DFT results

We ran PBE0-D3(BJ)/SMD//B3LYP-D4 with 12 explicit outer waters on the complexation equilibrium [Sn(H₂O)₅]²⁺ + NO₃⁻ ⇌ [Sn(NO₃)(H₂O)₃]⁺ + 2 H₂O in water (ligand, in any protonation state: nitrate) (remark: the same calculation in ωB97M-V/SMD missed its lab check; the method's mean absolute error on like measurements is 2.2 log units) and found that its lg K for complex formation at 25 °C is -0.8.

We ran r2SCAN-D4/SMD//B3LYP-D4 with no outer waters on the aqueous ligand substitution [GaCl₃(H₂O)] + Cl⁻ → [GaCl₄]⁻ + H₂O (remark: the same calculation in ωB97M-V/SMD missed its lab check; the method's mean absolute error on like measurements is 8.8 log units) and found that its lg K for complex formation at 25 °C is 12.8.

When [Fe(H₂O)₆]³⁺(aq) + C₅H₇O₂⁻(aq) ⇌ [Fe(C₅H₇O₂)(H₂O)₄]²⁺(aq) + 2 H₂O (ligand, in any protonation state: acetylacetonate) is calculated with r2SCAN-D4/SMD//B3LYP-D4 with no outer waters (remark: the same calculation in ωB97M-V/SMD missed its lab check; the method's mean absolute error on like measurements is 8.8 log units), the lg K for complex formation at 25 °C is 28.8.

We ran r2SCAN-D4/SMD//B3LYP-D4 with 12 explicit outer waters on the aqueous equilibrium [Fe(H2O)6]³⁺ + C2H4O7P2⁴⁻ ⇌ [Fe(C2H5O7P2)(OH)(H2O)3]⁻ + 2 H2O (ligand, in any protonation state: 1-hydroxyethane-1,1-diphosphonate) (remark: the same calculation in ωB97M-V/SMD missed its lab check; the method's mean absolute error on like measurements is 1.9 log units) and found that its lg K for complex formation at 25 °C is 22.8.

When the aqueous equilibrium [AuI2]⁻ + I⁻ ⇌ [AuI3]²⁻ is calculated with ωB97M-V/SMD//B3LYP-D4 with no outer waters (remark: this method missed its lab check; the method's mean absolute error on like measurements is 8.1 log units), the lg K for complex formation at 25 °C is -4.8 and the ΔG°_rxn(25 °C) is 27.6 kJ mol⁻¹.

When the complexation equilibrium [Cu(H₂O)₆]²⁺ + F⁻ ⇌ [CuF(H₂O)₅]⁺ + H₂O in water is calculated with LC-ωPBE-D3(BJ)/SMD//B3LYP-D4 with no outer waters (remark: the same calculation in ωB97M-V/SMD missed its lab check; the method's mean absolute error on like measurements is 8.8 log units), the lg K for complex formation at 25 °C is 15.3.

When the aqueous equilibrium [Ce(H2O)9]⁴⁺ + C2H6O7P2²⁻ ⇌ [Ce(C2H6O7P2)(H2O)7]²⁺ + 2 H2O (ligand, in any protonation state: 1-hydroxyethane-1,1-diphosphonate) is calculated with ωB97M-V/SMD//B3LYP-D4 with no outer waters (remark: this method missed its lab check; the method's mean absolute error on like measurements is 8.1 log units), the lg K for complex formation at 25 °C is 28.3 and the ΔG°_rxn(25 °C) is -161.4 kJ mol⁻¹.

When [Ce(HO₂)(H₂O)₇]³⁺(aq) + HO₂⁻(aq) ⇌ [Ce(HO₂)₂(H₂O)₅]²⁺(aq) + 2 H₂O (ligand, in any protonation state: peroxide) is calculated with PBE0-D3(BJ)/SMD//B3LYP-D4 with no outer waters (remark: the same calculation in ωB97M-V/SMD missed its lab check; the method's mean absolute error on like measurements is 8.8 log units), the lg K for complex formation at 25 °C is 23.1.

When the displacement of H₂O from [Ru(H₂O)₆]³⁺ by C₂H₃N to form [Ru(C₂H₃N)(H₂O)₅]³⁺ in aqueous solution (ligand, in any protonation state: acetonitrile) is calculated with ωB97M-V/C-PCM//B3LYP-D4 with no outer waters (remark: the same calculation in ωB97M-V/SMD missed its lab check), the lg K for complex formation at 25 °C is 6.1.

We ran ωB97M-V/C-PCM//B3LYP-D4 with no outer waters on the aqueous equilibrium [Ni(H2O)6]²⁺ + C7H5N2⁻ ⇌ [Ni(C7H5N2)(H2O)5]⁺ + H2O (ligand, in any protonation state: benzimidazole) (remark: the same calculation in ωB97M-V/SMD missed its lab check) and found that its lg K for complex formation at 25 °C is 11.8.

When the aqueous equilibrium [GaCl4]⁻ + Cl⁻ ⇌ [GaCl5]²⁻ is calculated with ωB97M-V/C-PCM//B3LYP-D4 with no outer waters (remark: the same calculation in ωB97M-V/SMD missed its lab check), the lg K for complex formation at 25 °C is -6.8.

We ran r2SCAN-D4/SMD//B3LYP-D4 with 12 explicit outer waters on the complexation reaction [In(H₂O)₆]³⁺ + C₆H₄O₂²⁻ = [In(C₆H₄O₂)(H₂O)₄]⁺ + 2 H₂O in water (ligand, in any protonation state: catecholate) (remark: the same calculation in ωB97M-V/SMD missed its lab check; the method's mean absolute error on like measurements is 1.9 log units) and found that its lg K for complex formation at 25 °C is 18.9.

When the aqueous ligand substitution [MoF₅(H₂O)] + F⁻ → [MoF₆]⁻ + H₂O is calculated with ωB97M-V/SMD//B3LYP-D4 with no outer waters (remark: this method missed its lab check; the method's mean absolute error on like measurements is 8.1 log units), the lg K for complex formation at 25 °C is 24.3 and the ΔG°_rxn(25 °C) is -138.6 kJ mol⁻¹.

When the reaction of [Mn(H₂O)₆]²⁺ with CH₂N₅⁻ in water to give [Mn(CH₂N₅)(H₂O)₅]⁺ and H₂O (ligand, in any protonation state: 5-aminotetrazolate) is calculated with r2SCAN-D4/SMD//B3LYP-D4 with 12 explicit outer waters (remark: the same calculation in ωB97M-V/SMD missed its lab check; the method's mean absolute error on like measurements is 1.9 log units), the lg K for complex formation at 25 °C is 3.2.

We ran LC-ωPBE-D3(BJ)/SMD//B3LYP-D4 with no outer waters on the aqueous-phase ligand substitution [ScCl(H₂O)₇]²⁺ + Cl⁻ → [ScCl₂(H₂O)₅]⁺ + 2 H₂O (remark: the same calculation in ωB97M-V/SMD missed its lab check; the method's mean absolute error on like measurements is 8.8 log units) and found that its lg K for complex formation at 25 °C is 10.1.

When the complexation equilibrium [Hg(H₂O)₆]²⁺ + C₂H₃O₂⁻ ⇌ [Hg(C₂H₃O₂)(H₂O)₃]⁺ + 3 H₂O in water (ligand, in any protonation state: acetate) is calculated with r2SCAN-D4/SMD//B3LYP-D4 with 12 explicit outer waters (remark: the same calculation in ωB97M-V/SMD missed its lab check; the method's mean absolute error on like measurements is 1.9 log units; a structure keeps a stray imaginary mode), the lg K for complex formation at 25 °C is 2.7.